compound	symmetry	theory	calculated band gap Eg [eV]	experiment
orthorhombic Ga2Al2As3Bi	Cmm2, orthorhombic	DFT-HSE06	0.74	-
orthorhombic Sn3O4	Pbam, orthorhombic	DFT-HSE06	1.79	Sn3O4 (phase not stated): band gap 2.9 eV (approximate value)
tetragonal TaMo2	P4/mmm, tetragonal	vdW-DF-C09	0.00	-
trigonal KAlO2	P-3m1, trigonal	MGGAC	5.53	-